[RPBE] Ta in Im-3m, No. 229, (123)[-1-11] shear loading, all other σ_ij = 0 (remark: the same calculation in r2SCAN missed its lab check; in r2SCAN an instability sets in before the peak): τ_ideal (true shear stress, first peak) = 6.10 GPa
[r²SCAN] Ru in Fm-3m, No. 225, (110)[1-10] shear loading, all other σ_ij = 0 (remark: this method missed its lab check; in r2SCAN an instability sets in before the peak): τ_ideal (true shear stress, first peak) = 28.9 GPa, normalized ideal shear strength τ_max/G = 0.226
[r²SCAN] SiC in P63mc, wurtzite structure, in shear on (10-10) along [-12-10], other stresses relaxed (remark: this method missed its lab check): τ_ideal (true shear stress, first peak) = 40.0 GPa, normalized ideal shear strength τ_max/G = 0.186
[r²SCAN] AlNi3 in Pm-3m, No. 221, Cu₃Au-type, simple shear on the (111) plane in the [1-10] direction, other stress components relaxed (remark: the same calculation in PBEsol missed its lab check): τ_ideal (true shear stress, first peak) = 6.73 GPa